Simulation summary

crystal; system; functional; remark; Zn 2p3/2 XPS binding energy referred to the vacuum level of the surface before adsorption and calibrated to a single measured peak [eV]
hydroxylated (0001) slab of wurtzite ZnO (bridging OH: 5.6 nm⁻²); "surface Zn atom (bonded to 3 O, and to F of the adsorbate; 1.2 Å below the adsorbate-free surface's top heavy atom) beside reacted HF (split into F (on Zn) and H (on O)), coverage 0.92 per nm²"; HSE06 ΔSCF on r2SCAN+rVV10 geometries; "its lab check passed, but had no case like this; the slab has an unscreened polarization field; the slab's own field lowers the top's lines by roughly 0.2 eV against the substrate's; its calibration, in a metal, may not carry over; other products may be lower"; 1024.33
bare amorphous InGaZnO4; "surface Zn atom (bonded to 3 O, and to F of the adsorbate; 1.7 Å below the adsorbate-free surface's top heavy atom) beside reacted CF2 (split into CF (on Ga and O) and F (on Ga and Zn)), coverage 0.86 per nm²"; PBEsol ΔSCF on r2SCAN+rVV10 geometries; "its lab check passed, but had no case like this; one small patch, and a learned potential made the glass; its calibration, in a metal, may not carry over; other products may be lower"; 1027.45